Calculations on the reaction O-Si(OEt)3* + O → O-Si(OEt)2(OCHMe)* + OH (hydrogen abstraction by a radical; following O-H* + Si(OEt)4 → O-Si(OEt)3* + EtOH; the grafted Si is bonded to one O of the surface) on α-cristobalite SiO₂(101) at a hydroxyl coverage of 4.9 nm⁻² (one OH per silanol Si) (cell area 1.63 nm²) with HSE06-D3(BJ)//r2SCAN+rVV10 (remark: not checked against measurements; no saddle was found) yield an overall activation energy (maximum energy increase from any state to any later state, including desorption) of 0.20 eV.